First-principles data

## Cu2Au2Si [Fmm2]
r²SCAN results
size of the Au NMR quadrupolar coupling C_Q: 167 MHz
highest-frequency Au NQR line: 85.4 MHz
quadrupole asymmetry parameter for silicon: 0.18

## Li2Ba3TaO6 [P-3m1]
r²SCAN results
size of the Ta NMR quadrupolar coupling C_Q: 469 MHz
highest-frequency Ta NQR line: 101 MHz
O-site V_zz: -1.25 ×10²¹ V/m²
quadrupole asymmetry parameter for oxygen: 0.61
size of the O NMR quadrupolar coupling C_Q: 0.775 MHz
highest-frequency O NQR line: 0.219 MHz